DFT results

Crystal & Case & Method & Remark & Result \\
\hline
wurtzite GaN & V_N–B_Ga complex, charge +1, C3v symmetry, local vibrational mode: the 4th highest of 5, in a phonon gap & r2SCAN & its lab check passed, but had no case like this & Δω_harm (¹¹B→¹⁰B at defect B) 5.1 cm^-1 \\
zincite (ZnO) & N_O–Cu_Zn complex, charge -1, C3v symmetry, local vibrational mode: the 2nd highest of 2, degenerate & r2SCAN & its lab check passed, but had no case like this; may lie within the host's longitudinal optical band & harmonic ¹⁴N → ¹⁵N isotope shift for the defect N atom -16.4 cm^-1 \\